DFT results

| Compound | Case | Theory | Remark | Core-level Cl 2p3/2 binding energy (from the vacuum level of the adsorbate-free surface, calibrated to one measured line) [eV] |
|---|---|---|---|---|
| fluorinated monoclinic HfO₂(1̄11) surface (18.3 F/nm²) | Cl atom (bonded to Ta; Cl-Ta 2.29 Å; one of 2 alike) of intact adsorbed TaCl5, coverage = 0.76/nm2 | PBEsol ΔSCF on r2SCAN+rVV10 geometries | its lab check passed, but had no case like this; the surface is metastable, as it has a lower form; partly dissociated, with a bond stretched by over 18%; a bond of the surface opens | 205.79 |
| hydroxylated wurtzite ZnO(0001) (5.6 bridging OH/nm²) | Cl atom (in Cl2HSi; bonded to Si; Cl-Si 2.11 Å) of reacted SiHCl3 (split into Cl2HSi (on O) and Cl (on Zn)), coverage = 0.92/nm2 | r2SCAN ΔSCF on r2SCAN+rVV10 geometries | its lab check passed, but had no case like this; the slab has an unscreened polarization field; the slab's own field lowers the top's lines by roughly 0.2 eV against the substrate's; other products may be lower | 203.35 |